{"compound": "OH/H-terminated Si(100)-(2×1) (one of each per dimer, all OH on the same side of the dimer row)", "system": "Br atom (bonded to Si of the surface; one of 2 alike) of reacted Br2 (split into 2 × Br (on Si)), adsorbate coverage of 0.85 per nm²", "method": "r2SCAN+rVV10", "remark": "the surface is metastable, as it has a lower form; other products may be lower", "bond length Br-Si (to the surface) [Å]": 2.25, "height above the adsorbate-free surface's top heavy atom [Å]": 0.2}